First-principles data

cubic Co$_4$NbTi (F$\bar{4}$3m, no. 216) was studied in r2SCAN meta-GGA, where its density of states within about 0.2 eV of the Fermi level equals 1.084 states/eV per atom and its spin polarisation near the Fermi level equals 30.17 %.
Within DFT-LDA, rhombohedral AgBiBr$_4$ (R$\bar{3}$m, no. 166) (remark: doubtful) is found to have a density of states within about 0.2 eV of the Fermi level of 0.460 states/eV per atom.
Within rev-vdW-DF2, cubic HgNi (Pm$\bar{3}$m, no. 221) is found to have a density of states within about 0.2 eV of the Fermi level of 0.600 states/eV per atom and a mean Fermi velocity of 5.406 10⁵ m/s.
Within GGA-PBE, cubic NiSiTa (F$\bar{4}$3m, no. 216) (cell parameters taken from VNiSi) is found to have a density of states within about 0.2 eV of the Fermi level of 0.646 states/eV per atom, a mean Fermi velocity of 4.230 10⁵ m/s and a largest spin moment on one atom of 0.000 μB.
Within GGA-PBE, Co2NCl (P3m1) (remark: doubtful) is found to have a density of states within about 0.2 eV of the Fermi level of 0.953 states/eV per atom, a mean Fermi velocity of 1.453 10⁵ m/s, a spin polarisation near the Fermi level of -30.07 % and a largest spin moment on one atom of 1.729 μB.
Cd3Zn3C2Te2 (Cmm2) (+3.6% biaxial strain in the (001) plane) was studied in GGA-PBEsol (remark: doubtful), where its density of states within about 0.2 eV of the Fermi level equals 0.222 states/eV per atom.
FePtSi4 (R-3m) (on the lattice of FeNiSi4) was studied in GGA-PBEsol, where its density of states within about 0.2 eV of the Fermi level equals 0.386 states/eV per atom.
CuAl2-type NiZr$_2$ ((001)-plane biaxial strain: -0.8%) was studied in WC, where its density of states within about 0.2 eV of the Fermi level equals 1.067 states/eV per atom.
bcc elemental iron (Im$\bar{3}$m, no. 229) ((001)-plane biaxial strain: -3%) was studied in r2SCAN meta-GGA, where its density of states within about 0.2 eV of the Fermi level equals 0.702 states/eV per atom, its mean Fermi velocity equals 4.446 10⁵ m/s, its spin polarisation near the Fermi level equals -63.67 % and its largest spin moment on one atom equals 2.633 μB. In experiments on unstrained Fe (Im-3m), the ordered moment is 2.18 μB (for Fe, net of 3d and 4s parts, neutron diffraction).
Within GGA-PBEsol, SrAl2Si2 (P-3m1) is found to have a density of states within about 0.2 eV of the Fermi level of 0.147 states/eV per atom.
Tl2Ga2SbBi3 (Pm) (-3.6% biaxial strain in the (001) plane, other dimensions held) was studied in WC, where its density of states within about 0.2 eV of the Fermi level equals 0.444 states/eV per atom.
Within GGA-PBE, tetragonal CuO (copper monoxide) (P4$_2$/mmc, no. 131) ((001)-plane biaxial strain: +2%) is found to have a density of states within about 0.2 eV of the Fermi level of 0.553 states/eV per atom, a mean Fermi velocity of 2.998 10⁵ m/s, an energy relative to the unstrained cell of 4.059 meV/atom and a mean in-plane stress, positive in tension of 3.651 GPa.